Calculated properties

With DFT-r2SCAN, we obtain for PtNi2Ge4 (R-3m) (+1.2% biaxial strain in the (0001) plane) a strain along the (0001) plane normal of -0.641 %.
Calculations on BePb4S3Se2 (I4/mmm) with DFT-HSE06 yield a calculated E_g of 1.53 eV.
With r2SCAN+D3(BJ), we obtain for C3H6N8 (P-1) (at 1 GPa) (remark: doubtful) a hole effective mass (harmonic mean over directions) of 2.905 m₀.
With rev-vdW-DF2, we obtain for Sc2STe2 (R-3m) (-0.8% biaxial strain in the (0001) plane) a calculated E_g of 0.00 eV.
With DFT-PBEsol, we obtain for Ba2CrNbO6 (Fm-3m) (-0.8% uniaxial strain along [111]) (remark: not the ground state) a cell volume per atom of 12.7 Å^3/atom.
Calculations on MnPt4Cu3 (Pmmm) with DFT-HSE06 yield a calculated E_g of 0.00 eV.
Calculations on Nb3VAs4Te4 (C2) with DFT-r2SCAN yield a min. V–1NN distance of 2.775 Å and a longest V bond length in the first coordination shell of 3.128 Å.
Calculations on SO3 (P21/c) (+2.25% shear strain between [001] and [010]) with r2SCAN+D3(BJ) yield a mean distance to the closest neighbouring atom of 1.458 Å, a min. O–1NN distance of 1.401 Å and a longest O bond length in the first coordination shell of 1.630 Å.
With AM05, we obtain for Ta2Ru2SiGe (Pm) (remark: doubtful: it includes the strain energy of another functional's geometry) an E_form of -0.28 eV atom⁻¹.
With DFT-r2SCAN, we obtain for RbAuTeSe2 (C2/c) (on the lattice of CsAuTeSe2) a bulk modulus B_0 of 8 GPa.
With MACE-MPA-0 (machine-learned potential), we obtain for MoCo4Pt (F-43m) a cell volume per atom of 12.1 Å^3/atom.
With DFT-PBEsol, we obtain for PtZn8 (I4/mmm) (-1% biaxial strain in the (001) plane) a density of electronic states g(E) within roughly 0.2 eV on either side of the Fermi level of 0.258 states/eV per atom and an average in-plane stress (tensile positive) of -1.207 GPa.
With OFR2, we obtain for Fe3Al (I4/mmm) (spins ferromagnetic) a calculated E_g of 0.00 eV. Experimentally, Fe3Al (Fm-3m) has a band gap of 0 eV (metallic, no gap).
Calculations on Zr5Zn4Al (P4/mmm) with OFR2 yield a cell volume per atom of 18.1 Å^3/atom.
Calculations on SnTe (I4/mmm) with PBEsol+SOC yield a density of electronic states g(E) within roughly 0.2 eV on either side of the Fermi level of 0.205 states/eV per atom and an average band velocity magnitude at E_F of 4.999 10⁵ m/s.
Calculations on C18H8N4O2 (C2/m) (at 2 GPa) with r2SCAN+D3(BJ) (remark: without LO-TO splitting) yield a maximum zone-center phonon frequency (no LO-TO splitting) of 3206 cm⁻¹.